Task: estimate the HSE06-D3//r2SCAN+rVV10 result for CH2F2 adsorbed on α-cristobalite SiO2(101) with 2.4 OSiMe3 and 2.4 OH per nm² (coverage 0.61 per nm², intact) (remark: not checked against measurements; one of several forms of this termination).
Answer: E_ads (negative for stable adsorption) -0.39 eV

Task: estimate the ωB97M-V//r2SCAN+rVV10 result for Si(100)-(2×1) with one F on each dimer atom and adsorbed F2 (coverage 0.85 per nm², intact) (remark: not checked against measurements; at best metastable, as a reacted form is lower in r2SCAN+rVV10).
Answer: E_ads (negative for stable adsorption) -0.13 eV